Computed values

Within r²SCAN, the complex formed by an oxygen atom occupying an arsenic lattice site and a gallium-on-arsenic antisite in gallium(III) arsenide (in the q = -1 charge state) is found to have a Bader charge of one Ga atom 4.4 Å from the defect center of 0.45 e, a mean Bader charge on 2 As atoms at 5.0 Å from the defect centre of -0.67 e, a mean Bader charge on 2 As atoms at 5.1 Å from the defect centre of -0.67 e, a Bader charge of one As atom 5.3 Å from the defect center of -0.67 e and a Bader charge of one As atom 5.8 Å from the defect center of -0.67 e.
Within LAK on r²SCAN geometries, an O atom (bonded to 2 In, 1 Ga and 1 Zn; 3.39 Å from the defect) at an O vacancy holding one H (charge -1; as H on metal; the missing O was bonded to 3 In and 1 Ga; nearest metals Ga at 1.8 Å, In at 2.2 Å, In at 2.4 Å, In at 2.5 Å and Ga at 3.4 Å) in amorphous In-Ga-Zn-O (In:Ga:Zn = 2:1:2) (remark: such values missed their lab check; a learned potential made the glass; it may ionize in a larger cell; metals trap two of the electrons, and in HSE06 such forms are almost never as stable as charge +1; the sign means little, as η is near 1) is found to have a C_Q (e²qQ/h) of ¹⁷O of 1.32 MHz.
the reaction Al(dmap)I* → Al(dmap)* + I* on Al/Cu-terminated η2-CuAl(001) (axes b < c < a) (dmap: 1-dimethylamino-2-propoxide) was studied in harmonic transition-state theory on optB88-vdW//rev-vdW-DF2 (remark: the same calculation in rev-vdW-DF2 missed its lab check on barriers; the saddle has no imaginary mode on a rigid slab; a lower minimum than the products' lies just after the saddle), where its lg(k$_{rev}$/s⁻¹) at 300 °C, site-normalised, unit coverages equals 10.1.
Within HSE06 at r²SCAN's lattice, the complex formed by hydrogen at an interstitial site and a tungsten atom occupying a hafnium lattice site in ordered Hf$_{0.5}$Zr$_{0.5}$O$_{2}$ in Pc, No. 7 (polar orthorhombic phase, Hf and Zr in alternate (001) planes, charge +1, C1 symmetry, local vibrational mode: the 2nd highest of 3, a bend or wag of H across its bond to O) is found to have an ω$_{harm}$ of 1017 cm^-1.